DFT results

Task: estimate the hybrid DFT (HSE06) result for C on O's site next to Sn on Si's site in alpha-quartz SiO2 (P3221) (charge +1, spin 1/2, about C1 symmetry, nucleus: O with 1 Si at 1.61 Å and 1 Sn at 1.97 Å, 2.83 Å from the atom with the most spin) (remark: this charge is never the stable one).
Answer: principal ¹⁷O hyperfine value (smallest in size) -9.50 MHz, principal ¹⁷O hyperfine value (middle in size) -9.68 MHz, principal ¹⁷O hyperfine value (largest in size) -11.3 MHz and core-polarization part of the isotropic ¹⁷O hyperfine coupling -0.03 MHz

Q: What does hybrid DFT (HSE06) give for Sn on Zn's site in wurtzite ZnO (P63mc) (charge +1, spin 1/2, about C3v symmetry, nucleus: O with 1 Sn at 2.02 Å and 3 Zn at 2.04 Å, 2.02 Å from the atom with the most spin, mean of 4 alike) (remark: probably depends on the cell's size)?
A: The principal ¹⁷O hyperfine value (smallest in size) is -129 MHz, the principal ¹⁷O hyperfine value (middle in size) is -129 MHz, the principal ¹⁷O hyperfine value (largest in size) is -157 MHz and the core-polarization part of the isotropic ¹⁷O hyperfine coupling is 4.21 MHz.

Q: What does hybrid DFT (HSE06) give for a complex of a C-for-Al substitution and an Al vacancy in α-alumina (charge +2, spin 2, about C1 symmetry, nucleus: O with 4 Al at 1.87 to 2.00 Å, 4.9 Å from the atom with the most spin) (remark: the ground state is unsure)?
A: The principal ¹⁷O hyperfine value (smallest in size) is -0.90 MHz, the principal ¹⁷O hyperfine value (middle in size) is -1.15 MHz, the principal ¹⁷O hyperfine value (largest in size) is -20.0 MHz and the core-polarization part of the isotropic ¹⁷O hyperfine coupling is 5.27 MHz.

Q: What does hybrid DFT (HSE06) give for an oxygen divacancy in cubic yttrium oxide (charge +1, spin 1/2, about C2 symmetry, nucleus: O with 4 Y at 2.23 to 2.34 Å, 4.68 Å from the atom with the most spin, mean of 2 alike)?
A: The principal ¹⁷O hyperfine value (smallest in size) is 3.77 MHz, the principal ¹⁷O hyperfine value (middle in size) is 3.82 MHz, the principal ¹⁷O hyperfine value (largest in size) is 5.97 MHz and the core-polarization part of the isotropic ¹⁷O hyperfine coupling is -0.64 MHz.

Task: estimate the hybrid DFT (HSE06) result for a N-for-O substitution in rutile tin dioxide (P4₂/mnm) (charge +2, spin 1/2, about C1 symmetry, nucleus: O with 3 Sn at 2.07 to 2.09 Å, 2.55 Å from the atom with the most spin) (remark: this charge is never the stable one).
Answer: principal ¹⁷O hyperfine value (smallest in size) 4.06 MHz, principal ¹⁷O hyperfine value (middle in size) 5.11 MHz, principal ¹⁷O hyperfine value (largest in size) -23.2 MHz and core-polarization part of the isotropic ¹⁷O hyperfine coupling 7.24 MHz

Task: estimate the hybrid DFT (HSE06) result for a complex of an Al-for-Ga substitution and a Zn vacancy in InGaZnO₄ (IGZO) (P2/m) (Ga and Zn ordered in rows, charge -1, spin 1/2, about C1 symmetry, nucleus: O with 3 In at 2.09 to 2.10 Å, 3.07 Å from the atom with the most spin) (remark: this charge is never the stable one).
Answer: principal ¹⁷O hyperfine value (smallest in size) -2.56 MHz, principal ¹⁷O hyperfine value (middle in size) -2.77 MHz, principal ¹⁷O hyperfine value (largest in size) -20.4 MHz and core-polarization part of the isotropic ¹⁷O hyperfine coupling 4.83 MHz

Q: What does hybrid DFT (HSE06) give for a Cu-for-Hf substitution in ordered Hf₀.₅Zr₀.₅O₂ (Pc) (polar orthorhombic phase, Hf and Zr in alternate (001) planes, charge -1, spin 1, about C1 symmetry, nucleus: O with 1 Cu at 2.01 Å, 1 Hf at 2.04 Å and 1 Zr at 2.16 Å, 2.01 Å from the atom with the most spin, mean of 2 alike)?
A: The principal ¹⁷O hyperfine value (smallest in size) is -13.7 MHz, the principal ¹⁷O hyperfine value (middle in size) is -15.4 MHz, the principal ¹⁷O hyperfine value (largest in size) is -54.5 MHz and the core-polarization part of the isotropic ¹⁷O hyperfine coupling is 11.3 MHz.

Task: estimate the hybrid DFT (HSE06) result for a Nb-for-Hf substitution in monoclinic hafnium oxide (P2₁/c) (charge -1, spin 1, about C1 symmetry, nucleus: O with 3 Hf at 2.11 to 2.21 Å and 1 Nb at 2.26 Å, 2.26 Å from the atom with the most spin).
Answer: principal ¹⁷O hyperfine value (smallest in size) 0.23 MHz, principal ¹⁷O hyperfine value (middle in size) 1.10 MHz, principal ¹⁷O hyperfine value (largest in size) 3.73 MHz and core-polarization part of the isotropic ¹⁷O hyperfine coupling 0.61 MHz

Q: What does hybrid DFT (HSE06) give for a complex of a Cl-for-O substitution and an O vacancy in monoclinic zirconia (charge -2, spin 1/2, on the O site with 4 Zr at a mean 2.21 Å and the O site with 3 Zr at a mean 2.09 Å, about C1 symmetry, nucleus: O with 4 Zr at 2.14 to 2.30 Å, 2.3 Å from the atom with the most spin)?
A: The principal ¹⁷O hyperfine value (smallest in size) is -0.31 MHz, the principal ¹⁷O hyperfine value (middle in size) is 0.37 MHz, the principal ¹⁷O hyperfine value (largest in size) is -8.01 MHz and the core-polarization part of the isotropic ¹⁷O hyperfine coupling is 1.22 MHz.

Task: estimate the hybrid DFT (HSE06) result for a Co-for-Ga substitution in beta-gallium oxide (charge -1, spin 3/2, on the Ga site with 6 O at a mean 2.00 Å, about Cs symmetry, nucleus: O with 3 Ga at 1.84 to 2.03 Å and 1 Co at 2.09 Å, 2.09 Å from the atom with the most spin, mean of 3 alike).
Answer: principal ¹⁷O hyperfine value (smallest in size) -9.19 MHz, principal ¹⁷O hyperfine value (middle in size) -9.64 MHz, principal ¹⁷O hyperfine value (largest in size) -16.8 MHz and core-polarization part of the isotropic ¹⁷O hyperfine coupling 1.33 MHz

Q: What does hybrid DFT (HSE06) give for a Hf vacancy in HfSiO₄ (hafnium silicate) (I4₁/amd) (charge +2, spin 1, about C2 symmetry, nucleus: O with 1 Si at 1.70 Å and 1 Hf at 2.34 Å, with the most spin, mean of 2 alike) (remark: the state is in doubt)?
A: The principal ¹⁷O hyperfine value (smallest in size) is 42.7 MHz, the principal ¹⁷O hyperfine value (middle in size) is 43.8 MHz, the principal ¹⁷O hyperfine value (largest in size) is -152 MHz and the core-polarization part of the isotropic ¹⁷O hyperfine coupling is 55.0 MHz.

Task: estimate the hybrid DFT (HSE06) result for Mg on Ti's site in tetragonal SrTiO3 (I4/mcm) (charge -1, spin 1/2, about C1 symmetry, nucleus: O with 2 Ti at 1.98 to 2.11 Å and 3 Sr at 2.68 to 2.79 Å, 2.38 Å from the atom with the most spin) (remark: this charge is never the stable one; some of the distortion may be the host's own).
Answer: principal ¹⁷O hyperfine value (smallest in size) 22.8 MHz, principal ¹⁷O hyperfine value (middle in size) 23.7 MHz, principal ¹⁷O hyperfine value (largest in size) -181 MHz and core-polarization part of the isotropic ¹⁷O hyperfine coupling 59.3 MHz